Simulation summary

Task: estimate the PBEsol result for a neutral N vacancy (site 1 of 8) in In7AlN8 [P3m1] (48-atom cell, from the pure elements).
Answer: formation energy 1.55 eV

Q: What does HSE12s+SOC give for the (110) surface of PtZnIn [F-43m] (8.7 Å film) (remark: doubtful: it includes the strain energy of another functional's geometry)?
A: The surface formation energy is 0.97 J/m².